First-principles data

| compound | symmetry | case | method | remark | highest optical phonon frequency at Γ [cm-1] |
|---|---|---|---|---|---|
| strontium pyrotantalate | Cmcm | at 5 gigapascals | DFT (r2SCAN) | without LO-TO splitting | 909 |